| Formula | Case | Functional | Remark | Hirshfeld atomic charge q(Hf) in the product [e] | Product Hirshfeld net charge on the reaction-site Si [e] |
|---|---|---|---|---|---|
| gas-phase reaction Hf(MeCp)2(CH3)2 + cyclo[NHSiH2NHSiH2] → Hf(NHSiH2NHSiH2(cyclo[C(CH3)CHCHCHCH]))(MeCp)(CH3)2 | second reactant: a molecular model of a silazane ring of two Si; surface modeled: silicon nitride | ωB97X-D3(BJ) | the new group bends back onto the metal, which a surface may not allow | 0.60 | 0.38 |